1. Ga hopping along NH(for O)-Sc(for Si⁴⁺)-O at a Si(110)/SiO2 interface, model C (around 1: Si-O-Si 123° and 144°): PET-MAD (a learned potential) energy change in the hop -0.198 eV, migration barrier 0.465 eV
2. Si/amorphous Co₀.₅₀Si₀.₅₀ interface (sample 1) with B in place of Si at site 2 of layer 1 (neighboring atoms: 3 Co and 4 Si): PET-MAD (a learned potential, unrelaxed) segregation energy from the bulk 0.0824 eV
3. O-covered Tc(0001) under a strain of -1.5%: the mean of r2SCAN and BEEF-vdW O adsorption energy at 1/4 ML -3.51 eV, O adsorption energy from 1/4 to 1/2 ML -3.26 eV, O adsorption energy from 1/2 to 1 ML -2.71 eV, change in work function at 1/4 ML 0.38 eV, upright O vibration at 1/4 ML 524 cm⁻¹, energy of swapping the top two layers under oxygen 0.00 eV/atom
4. Σ19(331) GB in Cu: r2SCAN (CP2K, on a learned potential's structure) specific resistance 0.201 fΩ m²
5. a Σ5(210) grain boundary in Co with H in hole 3 and P for its tight atom: PET-OMATPES (a learned potential) segregation energy per defect -1.01 eV, boundary energy -0.839 J/m², excess volume 0.809 Å
6. O-covered Zr(0001) under a strain of +5%: PET-MAD (a learned potential) O adsorption energy at 1/4 ML -7.32 eV, O adsorption energy from 1/4 to 1/2 ML -6.94 eV, O adsorption energy from 1/2 to 1 ML -6.61 eV, upright O vibration at 1/4 ML 445 cm⁻¹
7. silicon contacted by amorphous Ti₀.₃₃Si₀.₆₇ (sample 2) with Sb in place of Si at site 2 of plane 1 (4 neighboring Si atoms): PET-MAD (a learned potential, unrelaxed) segregation energy from the bulk -0.332 eV
8. Ru (11-22) GB with C at both interstitial site 2 and the large-volume substitutional site: PET-MAD (a learned potential) segregation energy per defect 0.189 eV, boundary energy 0.79 J/m², excess volume 0.710 Å